Computed values

Calculations on CaFeScO4 (space group P4122) with r²SCAN+U yield a density of 3.89 g/cm3 and a decomposition energy (negative if stable) of 101 meV/atom. Calculations on tetragonal CuInSnGeAs4 (space group I-4) with DFT (r2SCAN) yield a density of 5.59 g/cm3 and a decomposition energy (negative if stable) of -1 meV/atom. With DFT (r2SCAN), we obtain for BaScF (space group C2/c) a density of 3.71 g/cm3, a decomposition energy (negative if stable) of 52 meV/atom, a cohesive energy of the solid of 4.35 eV atom⁻¹ and a N(E_F) of 0.35 per eV per atom. With DFT (r2SCAN), we obtain for hexagonal MgRu (space group P63/mmc) a density of 6.31 g/cm3, a decomposition energy (negative if stable) of 221 meV/atom, a cohesive energy of the solid of 3.90 eV atom⁻¹ and a N(E_F) of 0.76 per eV per atom. Calculations on tetragonal Rb5ZnGeBr3 (space group P4/nmm) with DFT (r2SCAN) yield a density of 2.97 g/cm3, a decomposition energy (negative if stable) of 322 meV/atom, a cohesive energy of the solid of 2.25 eV atom⁻¹ and a N(E_F) of 0.24 per eV per atom. With DFT (r2SCAN), we obtain for triclinic Co2Hf2NbN5 (space group P1) a density of 9.72 g/cm3 and a decomposition energy (negative if stable) of 75 meV/atom. Calculations on tetragonal LaAl3N4 (space group I-42m) with DFT (r2SCAN) yield a density of 4.57 g/cm3 and a cohesive energy of the solid of 5.57 eV atom⁻¹. Calculations on CuAl2O4 (space group I41/amd) with r²SCAN+U yield a density of 4.61 g/cm3. As measured, CuAl2O4 (spinel, Fd-3m) has a density of 4.6 g/cm³ (X-ray density). Calculations on orthorhombic Fe7Al8 (space group Cmmm) with DFT (r2SCAN) yield a density of 5.12 g/cm3, a decomposition energy (negative if stable) of 59 meV/atom, a cohesive energy of the solid of 4.28 eV atom⁻¹ and a N(E_F) of 0.54 per eV per atom. Calculations on tetragonal Cs2MgTe2 (space group P-4m2) with r²SCAN+rVV10 yield a density of 4.45 g/cm3, a decomposition energy (negative if stable) of 144 meV/atom and a cohesive energy of the solid of 2.82 eV atom⁻¹. With DFT (r2SCAN), we obtain for Li12AgTi5Si6O29 (space group Cmm2) a density of 3.21 g/cm3, a decomposition energy (negative if stable) of 21 meV/atom and a cohesive energy of the solid of 5.73 eV atom⁻¹. With r²SCAN+U+rVV10, we obtain for VWO5 (space group P4/n) a density of 5.80 g/cm3. Calculations on monoclinic BaYGe2 (space group P21/c) with DFT (r2SCAN) yield a density of 5.47 g/cm3, a decomposition energy (negative if stable) of 54 meV/atom, a cohesive energy of the solid of 4.27 eV atom⁻¹ and a N(E_F) of 0.36 per eV per atom. Calculations on SiONH (space group P-62c) with r²SCAN+rVV10 yield a density of 2.00 g/cm3, a decomposition energy (negative if stable) of 33 meV/atom and a cohesive energy of the solid of 5.33 eV atom⁻¹. Calculations on monoclinic TiSiOF6 (space group P21) with r²SCAN+rVV10 yield a density of 2.92 g/cm3, a decomposition energy (negative if stable) of 21 meV/atom and a cohesive energy of the solid of 5.46 eV atom⁻¹. With DFT (r2SCAN), we obtain for ReCN (space group P-3m1) a density of 12.50 g/cm3 and a decomposition energy (negative if stable) of 178 meV/atom.